Calculated properties

trigonal CaPb₂S₃ [P3̄m1, No. 164] was studied in DFT-r2SCAN, where its theoretical density equals 5.95 g/cm³, its energy above the convex hull of competing phases equals 18 meV atom⁻¹ and its energy of cohesion equals 4.01 eV per atom.
rhombohedral O₂RbSc [R3̄m, No. 166] was studied in DFT-HSE06, where its calculated band gap Eg equals 4.92 eV.
Within r²SCAN+rVV10, orthorhombic GaHf₃Ni₃ [Cmcm, No. 63] is found to have a theoretical density of 11.87 g/cm³, an energy above the convex hull of competing phases of 86 meV atom⁻¹, an energy of cohesion of 5.90 eV per atom and a DOS at the Fermi level of 0.97 per eV per atom.
Cs2PtP2 [Cmcm] was studied in DFT-r2SCAN, where its elastic bulk modulus equals 21 GPa, its modulus of elasticity in shear equals 10 GPa and its Young's modulus of elasticity equals 25 GPa.
Within r²SCAN+rVV10, orthorhombic Ge₃La₃Sn₂ [Cmcm, No. 63] is found to have a plasma frequency maximized over polarization directions of 4.56 eV and a largest minus smallest principal plasma frequency of 3.60 eV.
Within r²SCAN+rVV10, orthorhombic CaSeTe₂Y₂ [Immm, No. 71] is found to have a calculated band gap Eg of 0.00 eV.
Within r²SCAN, of the electrons alone, at long wavelengths, BaZnO2 [P3121] is found to have an index of refraction of 1.969 and a birefringence magnitude of 0.012.
Within DFT-r2SCAN, cubic AlPt₂Sc [Fm3̄m, No. 225] is found to have a solar-weighted absorptance of a planar surface of 31 %, a plasmonic FOM (−Re ε/Im ε) at 633 nm of 2.06, a R at 633 nm of 77 %, a luminous transmittance in daylight (10 nm film) of 60 %, a 633 nm reflectivity contrast between light polarizations of 0 points and an ωp,mid/ωp,max (principal values) of 1.